DFT results

At the r²SCAN+rVV10 level, the band of the Si-O stretch of OH bonded to Si and Zr (one mode per cell) at the reacting site after the step Zr-O-H* + HfCl4 → Zr-O-HfCl3* + HCl (earlier: ZrCl4 binds at O-H and loses Cl as HCl, then H2O replaces the grafted group's Cl with OH, releasing HCl (three times)) on SiO₂(101) (α-cristobalite, 4.9 single silanols/nm²) (1.6 nm² supercell) (remark: the product may have lower forms) shows a mean length of the stretching bonds of 1.681 Å and a Cartesian force constant between the bond's two atoms (along the bond) of 17.9 eV/Å².
At the DFT-PBEsol level, the band of the Mo-O stretch of O bonded to Mo (one mode per cell) at the reacting site after the step MoOCl4 → MoOCl3* + Cl* on pristine Mo(110) slab (1.1 nm² supercell) (remark: the product may have lower forms) shows a mean length of the stretching bonds of 1.694 Å.
At the DFT-PBEsol level, the band of the symmetric Si-Cl stretch of Cl bonded to Si (mixed with the motion of the slab's own bonds; Si-Si stretch of Si bonded to three Cl and Si; the lower in wavenumber of 2 such; one mode per cell) at the reacting site after the step SiHCl3(g) → SiCl3* + H* (at the two atoms of one dimer (bare Si and bare Si)) on clean Si(001)-2×1 (2.4 nm² cell) (remark: the product may have lower forms) shows a mean length of the stretching bonds of 2.056 Å.
According to r²SCAN+rVV10, the band of the Si-N stretch of NH2 bonded to Hf and Si (the higher in wavenumber of 2 such; 3 modes per cell) at the reacting site after the step N-H* + HfBr4 → N-HfBr3* + HBr on β-Si₃N₄(0001) (NH₂: 6.0 nm⁻², NH: 6.0 nm⁻²) (1.5 nm² supercell) (remark: the product may have lower forms) has a mean length of the stretching bonds of 1.751 Å, a Cartesian force constant between the bond's two atoms (along the bond) of 17.2 eV/Å² and a share of the named motion in the band of 54 %.